When delta′-NbN in P63/mmc is calculated with PBEsol, the density of states within about 0.2 eV of the Fermi energy is 0.208 states/eV per atom and the Fermi velocity averaged over the Fermi surface is 4.519 10⁵ m/s.

We ran r2SCAN+D3(BJ) on MoN in P63/mmc and found that its density of states within about 0.2 eV of the Fermi energy is 0.348 states/eV per atom and its relative energy vs. the P63mc polymorph is 12.00 meV/atom.

We ran PBEsol on TiN in P-6m2 (on the lattice of WN) and found that its density of states within about 0.2 eV of the Fermi energy is 0.574 states/eV per atom, its Fermi velocity averaged over the Fermi surface is 2.803 10⁵ m/s, its spin polarization near the Fermi level is 33.43 % and its highest spin magnetic moment among all atomic sites is 0.623 μB.

When tetragonal SnCdS$_{2}$ in P4/mmm, #123 (+1% uniaxial strain along [100]) is calculated with PBEsol+SOC, the density of states within about 0.2 eV of the Fermi energy is 0.193 states/eV per atom and the Fermi velocity averaged over the Fermi surface is 6.431 10⁵ m/s.

When orthorhombic WMo in Cmme, #67 (+1.5% biaxial strain in the (001) plane, other dimensions held) is calculated with PW91, the density of states within about 0.2 eV of the Fermi energy is 0.566 states/eV per atom and the Fermi velocity averaged over the Fermi surface is 7.218 10⁵ m/s.

We ran r2SCAN on rhombohedral La$_{2}$SbBi in R$\bar{3}$m, #166 and found that its density of states within about 0.2 eV of the Fermi energy is 0.096 states/eV per atom.

When tetragonal MoReB$_{2}$ in I4$_{1}$md, #109 is calculated with LAK, the density of states within about 0.2 eV of the Fermi energy is 0.537 states/eV per atom.

We ran PBE on monoclinic PtNi$_{3}$Si$_{4}$ in Pm, #6 (+3% uniaxial strain along [010], other dimensions held) and found that its density of states within about 0.2 eV of the Fermi energy is 0.301 states/eV per atom, its total energy per atom referenced to zero strain is 8.223 meV/atom and its σ$_{uniaxial}$ (tensile > 0) is 6.572 GPa.